Computed values

Calculations on PtNiGeSi (Pmm2) (at 5 GPa) with HSEsol (remark: without LO-TO splitting) yield a highest optical phonon frequency at Γ of 427 cm⁻¹.
Calculations on Sc2HfCu (P4/mmm, #123) (uniaxial [001] strain of +0.5%) with MACE-MPA-0 (machine-learned potential) (remark: without LO-TO splitting) yield a highest optical phonon frequency at Γ of 170 cm⁻¹.
With r²SCAN+rVV10, we obtain for Hf2ZrSe4Te2 (P3m1, #156) (at a pressure of 3 GPa) (remark: without LO-TO splitting) a highest optical phonon frequency at Γ of 260 cm⁻¹.
Calculations on InAlAsBi (P2221, #17) with DFT (PBEsol) (remark: without LO-TO splitting) yield a highest optical phonon frequency at Γ of 315 cm⁻¹.